Zr2CuSb3 in P-4m2 by HSE06 with spin-orbit coupling => Eg(HSE06) − Eg(HSE06+SOC) 0.00 eV
Bi2Sn2Te5 in P-3m1 by HSE06 with spin-orbit coupling => Eg(HSE06) − Eg(HSE06+SOC) 0.70 eV
tetragonal Sr2Bi in I4/mmm by HSE06 with spin-orbit coupling => Eg(HSE06) − Eg(HSE06+SOC) 0.00 eV, Eg (HSE06, no SOC) 0.00 eV
Hg3Bi4Sb2 in P-1 by HSE06 with spin-orbit coupling => Eg(HSE06) − Eg(HSE06+SOC) 0.00 eV